First-principles data

compound	case	functional	result
the fourth transition state in the aqueous cleavage of the Si-Si bond of SiH(NH2)2-SiH3 (a cluster model of silicon-rich nitride) by HF2⁻	3 further explicit waters, etchant at 1 mol/L, associative path; at this point: H transfer	ωB97M-V/SMD//B3LYP-D4	intrinsic atomic orbital charge on the central Si 1.67 e; intrinsic atomic orbital charge on the leaving Si 0.06 e
second intermediate in the aqueous cleavage of the Si-H bond of Si(SiH3)(CH3)(OH)-H (a cluster model of silicon with carbon) by F⁻	3 further explicit waters, etchant at 1 mol/L, associative path; at this point: with the bond broken and a new group on the center	ωB97M-V/SMD//B3LYP-D4	intrinsic atomic orbital charge on the central Si 1.46 e; intrinsic atomic orbital charge on the leaving H -0.51 e; Si-F Wiberg bond order (new bond) 0.57
fifth intermediate in the aqueous oxidation of the Si-Sn bond of SiF3-SnH3 (a cluster model of SiGeSn) by HO2⁻	3 further explicit waters, etchant at 1 mol/L, multistep oxidation; at this point: with the bond broken and a new group on the center	ωB97M-V/SMD//B3LYP-D4	intrinsic atomic orbital charge on the central Si 2.02 e; intrinsic atomic orbital charge on the leaving Sn -0.13 e
the fourth transition state in the aqueous cleavage of the Si-Ge bond of SiH2(GeH3)-GeH3 (a cluster model of SiGe) by HF2⁻ with NH4⁺	3 further explicit waters, etchant at 1 mol/L, its parts already together, associative path; at this point: H transfer	ωB97M-V/SMD//B3LYP-D4	intrinsic atomic orbital charge on the central Si 0.99 e; intrinsic atomic orbital charge on the leaving Ge -0.23 e
intermediate in the aqueous cleavage of the Si-As bond of SiH2(OH)-AsH2 (a cluster model of arsenic-doped silicon) by water	3 further explicit waters, in pure water, direct path with no adduct; at this point: with the bond broken and a new group on the center	ωB97M-V/SMD//B3LYP-D4	intrinsic atomic orbital charge on the central Si 1.39 e; intrinsic atomic orbital charge on the leaving As -0.59 e
third intermediate in the aqueous cleavage of the Si-Sn bond of SiF3-SnH3 (a cluster model of SiGeSn) by F⁻	3 further explicit waters, etchant at 1 mol/L, associative path; at this point: with the bond broken and a new group on the center	ωB97M-V/SMD//B3LYP-D4	intrinsic atomic orbital charge on the central Si 2.09 e; intrinsic atomic orbital charge on the leaving Sn -0.14 e; Si-O Wiberg bond order (new bond) 0.59